According to hybrid DFT (HSE06), an O vacancy with added NH near the interface of amorphous SiO2 on amorphous InGaZnO4 (model 2) (3.2 Å into the amorphous InGaZnO4 from interface 1) (remark: one site in one model; a nearby site is lower; a lower state of another sort isn't counted; a lower structure may be missing; the passivant doesn't stay bonded at the defect; not checked against measurements) has a binding energy relative to an isolated NH radical (positive if bound) with the Fermi level at midgap of amorphous InGaZnO4 of 3.37 eV.
According to hybrid DFT (HSE06), V_O with NH added, near the amorphous HfO2/amorphous In2O3 interface (1.0 angstroms inside the HfO2 (amorphous) from interface 1) (remark: one site in one model; a lower structure may be missing; the passivant doesn't stay bonded at the defect; not checked against measurements) has a free-radical NH binding energy (positive for binding), total charge +2 unchanged of 2.34 eV.